Simulation summary

Ga2 Mn1 O6 Sr1 (C2/m) by r²SCAN+U => computed band-gap energy 3.1 eV
Ca4Y2Mn3Al9 (C2/m) by DFT (r2SCAN) => bulk modulus K 63 GPa
Be3Al2C3 (P3m1), (0001) surface by DFT (r2SCAN) => surface energy per unit area 1.4 J/m2
Cd3 Ir1 O6 (R-3) by DFT (r2SCAN) => ρ_calc 8.04 g/cm3, cohesive energy per atom 3.76 eV/atom
B2 Co1 Mn4 Si1 (I4/mcm) by DFT (r2SCAN) => maximum local magnetic moment 2.65 Bohr magnetons, saturation magnetisation μ_0M_s 1.69 T, abs((N_↑ − N_↓)/(N_↑ + N_↓)) at E_F 4 %, ferromagnetic stabilization energy relative to the lowest competing magnetic order 63 meV per magnetic atom
Ca1 Co1 Mg1 S4 Sn1 (P3m1) by DFT (r2SCAN) => cell volume per atom 22 Å^3/atom
F1 Se2 Y1 (P2_1) by r²SCAN+rVV10 => cell volume per atom 22 Å^3/atom
Ag2 In1 Zn1 (Pmmn) by r²SCAN+rVV10 => bulk modulus K 93 GPa
Ag1 Ge1 Ru2 (Fm-3m) by DFT (r2SCAN) => net spin moment 0.3 μB/atom
Ba1 Cl1 Hg1 I1 (P4/nmm) by DFT (r2SCAN) => net spin moment 0.0 μB/atom
Co1 Fe1 Sb1 (F-43m) by DFT (r2SCAN) => formation enthalpy 0.0 eV/atom
MgAl2Se4 (Fd-3m) by hybrid DFT (HSE06) => computed band-gap energy 2.6 eV
SrNbVO6 (P21/c) by PET-MAD, harmonic, on a structure that the potential relaxed and DFT didn't => MLIP-predicted lowest ω_opt(Γ) (< 0 if imaginary) 62 cm⁻¹, highest Γ-point phonon frequency without LO-TO splitting (machine-learning potential) 996 cm⁻¹, lowest phonon frequency at cell-doubling wavevectors from a machine-learning potential (negative if imaginary) 35 cm⁻¹, largest imaginary phonon frequency from a machine-learning potential (given as negative, 0 if none) 0 cm⁻¹, MLIP maximum phonon frequency 996 cm⁻¹, average phonon frequency from a machine-learning interatomic potential 361 cm⁻¹
Ba1 Cs2 I4 (R-3), (3-1-21) surface plane by DFT (r2SCAN) => surface energy per unit area 0.1 J/m2
Al1 Fe1 Sb1 (F-43m) by r²SCAN+rVV10 => cell volume per atom 18 Å^3/atom
La5Cr5O14 (C2/c) by r²SCAN+U => ρ_calc 6.67 g/cm3, energy relative to the most stable decomposition products 46 meV/atom
Ge5 Ti1 (P2_1/m) by DFT (r2SCAN) => cell volume per atom 20 Å^3/atom
Te1 Th1 (Fm-3m) by r²SCAN+rVV10 => formation enthalpy -1.2 eV/atom
Be4 Ni1 O5 (R3m) by DFT (r2SCAN) => cell volume per atom 7 Å^3/atom
Al1 Cl3 Cs1 (R-3m) by DFT (r2SCAN) => formation enthalpy -1.9 eV/atom
Co4 Ge2 Mn1 Ti1 (P4/mmm), (100) surface plane by DFT (r2SCAN) => surface energy per unit area 2.1 J/m2
Ga1 Hg1 Te2 (R-3m) by DFT (r2SCAN) => bulk modulus K 55 GPa
Mg3 P4 Y2 (P3m1) by r²SCAN+rVV10 => ρ_calc 3.32 g/cm3, energy relative to the most stable decomposition products 33 meV/atom, cohesive energy per atom 4.40 eV/atom, D(E_F) 0.06 per eV per atom
Fe1 O4 Ru1 (P2_1/c) by DFT (r2SCAN) => energy gain of the most stable altermagnetic configuration over the lowest non-altermagnetic one -2.8 meV per magnetic atom
Cu3 O5 V1 (P2/c) by r²SCAN+U (remark: the magnetic order is undecided) => net spin moment 0.0 μB/atom
B2 Fe1 O6 V1 (R-3), start: HSE06 by spin-polarised G0W0@HSE06 => separation between the conduction band edge and the lowest unoccupied d level in G₀W₀ starting from HSE06 0.00 eV
Al2 O5 Si1 (C2/m) by DFT (r2SCAN) => G-modulus 121 GPa, Young's modulus of elasticity 297 GPa [expt.: Al2 O5 Si1 (sillimanite, Pnma): shear modulus 95.1 GPa (single crystal, Voigt average of single-crystal stiffnesses, Brillouin scattering), Young's modulus 235.9 GPa]
NpPd2Sb (P63/mcm) by r²SCAN+rVV10 (remark: the magnetic order is undecided) => net spin moment 0.3 μB/atom
Ga1 O4 Ru1 (I4_1md) by r²SCANh => formation enthalpy -1.5 eV/atom
Ba1 O7 Sr2 Tc2 (I4/mmm) by DFT (r2SCAN) => bulk modulus K 154 GPa
Hg2 Te5 Zn3 (P-6m2) by r²SCAN+rVV10 => ρ_calc 6.61 g/cm3, energy relative to the most stable decomposition products 209 meV/atom, cohesive energy per atom 2.08 eV/atom, D(E_F) 0.48 per eV per atom
Ge1 O6 W2 (P2_1/c) by DFT (r2SCAN) => formation enthalpy -2.0 eV/atom